Compound; Space group; System; Method; Remark; Result
amorphous InGaZnO4; -; "O atom (bonded to 1 In, 1 Ga and 2 Zn; 3.46 Å from the defect) at an O vacancy (charge 0; the missing O was bonded to 2 In, 1 Ga and 1 Zn; nearest metals Ga at 1.4 Å, In at 2.0 Å, Zn at 2.5 Å, In at 2.7 Å and Zn at 3.2 Å)"; LAK on r2SCAN geometries; "such values missed their lab check; a learned potential made the glass"; C_Q(¹⁷O) 2.83 MHz
alpha-Al2O3; R-3c, No. 167; Al-site C neighboring an Al monovacancy, charge 0, spin 1, about C1 symmetry, nucleus: Al with 6 O at 1.89 to 1.95 Å, part of the defect, 3.71 Å from the atom with the most spin; PBEsol on HSE06 geometries; the ground state is unsure; "²⁷Al quadrupolar coupling constant 3.64 MHz; atomic spin population (Voronoi partitioning) 0.000 electrons"
gas-phase ion-pair process e⁻ + HfCl2(NH2) → HfCl2⁺ + NH2⁻ + e⁻; -; -; PBE0-D3(BJ)//ωB97X-D3(BJ); not checked against measurements; thermochemical onset at 0 K 11.43 eV
wurtzite AlN with Ca on 33.3% of the cation sites and Ta on 16.7% of the cation sites; -; stress-free, one quasi-random Al24Ca16Ta8N48 cell, single domain; PBEsol; "the same calculation in r2SCAN+rVV10 missed its lab check; uncertain, as one strain is very soft"; "31 component of the piezoelectric strain tensor d -13.7 pm/V; 15 component of the piezoelectric strain tensor d -4.1 pm/V"
amorphous In_5Ga_1Zn_3O_x; -; -; r2SCAN; a learned potential made the glass; "proportion of Ga atoms with CN = 4 77 %; proportion of Ga atoms with CN = 5 19 %; proportion of Ga atoms with CN = 6 4 %"
gas-phase reaction HfCp(NMe2)3 + HF → HfF(NMe2)3 + CpH; -; -; ωB97M-V//PBE0-D3(BJ); "not checked against measurements; the barrier from the reactants' complex may be much higher"; "ΔH‡ (298 K), one step, relative to separated reactants 34.1 kJ/mol; one-step Gibbs activation energy at 298 K and 1 bar with respect to the free reactants 79 kJ/mol; one-step Gibbs activation energy at 500 K and 1 bar with respect to the free reactants 110 kJ/mol; one-step Gibbs activation energy at 700 K and 1 bar with respect to the free reactants 141 kJ/mol"
CH3CO* → CH3C* + O* on Mo(111); -; -; optB88-vdW//rev-vdW-DF2; the same calculation in rev-vdW-DF2 missed its lab check; E_TS − E_IS, with the adsorbed reactant as initial state 0.42 eV
A-La2O3; -; La-site W; r2SCAN with HSE06 band edges; -; "ZPL (h⁺ capture at q = +2) 3.26 eV; Franck–Condon shift for hole capture at charge +2 1.10 eV; average phonon energy for hole capture in charge state +2 65 meV; Huang–Rhys factor (lower bound) for hole capture in the +2 charge state 16.9; classical energy barrier for hole capture by multiphonon emission at charge +2 1.06 eV; spectral width of the emission at room temperature (h⁺ capture, initial q = +2) 0.68 eV"
Ti at the [0001]-tilt Σ7 (21-30) symmetric grain boundary in hcp Ru; -; substituting for Ru, 1.64 solute atoms per nm²; LAK + Landauer transport; "the same calculation in r2SCAN missed its lab check on pure metals' clean boundaries; may not be converged"; "segregation-induced change in GB specific resistance 0.092 fΩ m²; specific resistance 0.671 fΩ m²; mean probability of electron backscattering at the interface 49.6 %; G/A (Landauer) 0.7403 ×10¹⁵ S/m²"
IrSi; Pnma, No. 62; Ir_Si-V_Si pair; r2SCAN + transition-state theory with r2SCAN vibrations; "this method missed its lab check on diffusion in compounds; the perfect crystal would probably distort at 0 K; the crystal distorts easily, so it may depend on the cell"; log10 D_d ∥ b (defect diffusivity in cm²/s, T = 300 °C) -9.9
a 4-atom Bi cluster on bare monoclinic HfO2(-111); -; unreacted with the surface; HSE06+D3(BJ)//r2SCAN+rVV10; the same calculation in r2SCAN+rVV10 missed its lab check; energy of the heaped or upright form less the flat-lying form -0.68 eV
a-SiO2; -; one HF molecule, at one cell's lowest site, centred 2.57 Å from the nearest atom of the undisturbed glass, closest contact H to O 1.66 Å, at rest; r2SCAN+rVV10; a learned potential made the glass; "harmonic vibrational frequency of the guest's highest mode with the glass atoms frozen 3550 cm-1; 2nd largest harmonic wavenumber of the guest species with the host immobilized 760 cm-1; 3rd highest harmonic frequency of the guest (host atoms fixed) 620 cm-1; ω_harm of the guest (4th highest mode, fixed host) 200 cm-1; ω_harm of the guest (5th highest mode, fixed host) 100 cm-1; ω_harm of the guest (6th highest mode, fixed host) 60 cm-1"
Cl-terminated Si(001)-(2×1) with rebonded SB steps; -; reaction SiH2(g) + Cl* → SiH2Cl* (insertion in a surface bond) at a surface Si atom that is rebonded to a step, 4.73 nm² cell; transition-state theory on HSE06-D3(BJ)//r2SCAN+rVV10; "not checked against measurements; a higher saddle may lie on the way"; "common logarithm of the rate constant in s⁻¹ for the adsorbed reactant to cross the barrier at 400 °C 3.9; common logarithm of the rate constant in s⁻¹ for the adsorbed reactant to cross the barrier at 600 °C 6.1; common logarithm of the rate constant in s⁻¹ for the adsorbed reactant to cross the barrier at 800 °C 7.4; common logarithm of the rate constant in s⁻¹ for the adsorbed reactant to cross the barrier at 1000 °C 8.3"
amorphous In-Ga-Zn oxide (In:Ga:Zn = 1:2:1); -; "Ga atom (bonded to 5 O; 3.03 Å from the defect) at interstitial H (charge +1; as a hydroxyl; nearest metals Ga at 2.5 Å, In at 2.7 Å, Zn at 2.7 Å, In at 2.9 Å and Ga at 2.9 Å)"; r2SCAN; "not checked against measurements; a learned potential made the glass; without the cell's charged background, about 0.2 eV higher per unit of positive charge; with the core hole its sign may differ"; "Ga 1s binding energy shift in the initial-state approximation, relative to the Ga mean in the pristine film -0.12 eV; Ga 1s binding energy shift in the initial-state approximation, relative to the same atom without the defect -0.06 eV"
amorphous indium gallium oxide with an atomic In:Ga ratio of 1:2; -; O atom (bonded to 2 In and 2 Ga at 1.90 to 2.27 Å), defect-free, quenched sample 2; r2SCAN; "such values missed their lab check; a learned potential made the glass"; "C_Q(¹⁷O) -2.55 MHz; η (EFG) 0.33"
clean Si(001)-(2×1) with one P substituted at the closest like top-layer site that is not bonded to the reaction site; -; reaction PH3(g) → PH2* + H* (dissociative adsorption) at the two atoms of one dimer (bare Si and bare Si), 2.36 nm² cell; RPBE//r2SCAN+rVV10; r2SCAN+rVV10 missed its lab check on barriers; "transition state energy with respect to the isolated reactants -0.04 eV; E_a,rev 1.78 eV"